crystal & space group & functional & remark & E_form [eV per atom] \\
\hline
VNb2MoSi8 & P4/mmm, No. 123 & PBE & doubtful: it includes the strain energy of another functional's geometry & -0.4 \\